DFT results

formula & case & functional & remark & ideal tensile strength change vs. pristine GB [%] \\
\hline
Ni in place of Cu at a Σ5 symmetric tilt grain boundary in FCC Cu (boundary plane (210), tilt axis [001]) & 0.14 nm² of boundary per Ni atom, tensile test along the boundary normal at T = 0 K, in-plane lattice constants held fixed, 30-site bicrystal, shortest in-plane dimension 3.6 Å, boundary separation 12 Å & RPBE & not checked against measurements; the boundary hardly binds this guest, so it's unlikely to reach this coverage; too small to tell from the scatter between runs & -2.8 \\